Zn2Cd4SeTe5 (No. 156), -3% equibiaxial strain in (0001)
functional: Stillinger-Weber (force field)
remark: without LO-TO splitting
highest phonon wavenumber at q = 0 (without LO–TO splitting): 295 1/cm

AuSn2Sb (No. 166), +1% equibiaxial strain in (0001)
functional: HSE06
remark: without LO-TO splitting
highest phonon wavenumber at q = 0 (without LO–TO splitting): 125 1/cm